DFT results

r2SCAN run on HgF2 (space group I-42d) finished: net magnetic moment μ = 0.00 Bohr magnetons per atom
HSE06 run on Ba2TiOF6 (space group Cc) finished: net magnetic moment μ = 0.00 Bohr magnetons per atom
r2SCAN+rVV10 run on WOCl3 (space group P42nm) finished: net magnetic moment μ = 0.00 Bohr magnetons per atom
PBE run on Cs3BO3 (space group P63/m) finished: mean atomic volume = 30.9 Å^3/atom
r2SCAN run on BaAl2S4 (space group Ama2) finished: enthalpy of formation = -1.72 eV per atom
PBE run on Ni3Sn-type Ti3In finished: mean atomic volume = 18.2 Å^3/atom
r2SCAN+rVV10 run on KAgSe (space group P63/mmc) finished: enthalpy of formation = -0.80 eV per atom
PBE run on BeIn2Cl4 (space group P21) finished: net magnetic moment μ = 0.00 Bohr magnetons per atom